Calculated properties

Formula  System  Functional  Remark  Result
subsurface interstitial B under the Mo(110) surface  1.8 B atoms/nm², most stable site up to 2.15 Å deep  rev-vdW-DF2  this method missed its lab check on pure metals  E_abs = E(host + B) − E(host) − [E(BH3, gas) − 3/2 E(H2, gas)] -0.34 eV; energy relative to adsorbed B 0.61 eV
subsurface interstitial P under the Si-terminated CoSi2(111) surface  2.0 P atoms/nm², most stable site 2.58 to 5.16 Å deep  BEEF-vdW on rescaled rev-vdW-DF2 geometries  the same calculation in rev-vdW-DF2 missed its lab check on pure metals; the thin clean slab is slightly more stable with its upper planes slid; metastable, as a structure with a displaced host atom lies over 1 eV lower  E_abs = E(host + P) − E(host) − [E(PH3, gas) − 3/2 E(H2, gas)] 2.54 eV; energy relative to adsorbed P 3.08 eV
subsurface N interstitial in Rh(111)  N coverage of 1.8 atoms/nm², most favorable site 2.15 to 4.3 Å beneath the surface  r2SCAN+rVV10 on rescaled rev-vdW-DF2 geometries  the same calculation in rev-vdW-DF2 missed its lab check on pure metals; the slab may have a lower magnetic state  E_abs = E(host + N) − E(host) − [E(NH3, gas) − 3/2 E(H2, gas)] 2.71 eV; energy relative to adsorbed N 2.29 eV
subsurface interstitial N under the Pt(111) surface  2.1 N atoms/nm², most stable site 2.15 to 4.3 Å deep  rev-vdW-DF2  this method missed its lab check on pure metals  E_abs = E(host + N) − E(host) − [E(NH3, gas) − 3/2 E(H2, gas)] 2.64 eV; energy relative to adsorbed N 1.63 eV
subsurface interstitial N under the Cu(100) surface  1.7 N atoms/nm², most stable site up to 2.15 Å deep  r2SCAN+rVV10 on rescaled rev-vdW-DF2 geometries  the same calculation in rev-vdW-DF2 missed its lab check on pure metals  E_abs = E(host + N) − E(host) − [E(NH3, gas) − 3/2 E(H2, gas)] 3.25 eV; energy relative to adsorbed N 1.96 eV
subsurface H interstitial in IrAl(110) (Al/Ir termination)  H coverage of 2.0 atoms/nm², most favorable site 2.15 to 4.3 Å beneath the surface  RPBE on rescaled rev-vdW-DF2 geometries  the same calculation in rev-vdW-DF2 missed its lab check on pure metals  ΔE_abs for ½ H2(g) → H(abs) (exothermic negative) 1.36 eV; energy relative to adsorbed H 1.86 eV
interstitial H atom beneath the TaSi2(10-12) surface with Si termination  1.0 H atoms/nm², lowest-energy site within 2.15 Å below the surface  rev-vdW-DF2  this method missed its lab check on pure metals  ΔE_abs for ½ H2(g) → H(abs) (exothermic negative) 0.55 eV; energy relative to adsorbed H 0.89 eV
interstitial Si atom beneath the Al3Ta(110) surface with Al termination  Si coverage of 1.4 atoms/nm², most favorable site 2.15 to 5 Å beneath the surface  BEEF-vdW on rescaled rev-vdW-DF2 geometries  the same calculation in rev-vdW-DF2 missed its lab check on pure metals; metastable, as a structure with a displaced host atom lies over 1 eV lower  absorption energy (Si taken from solid Si, negative if exothermic) 3.19 eV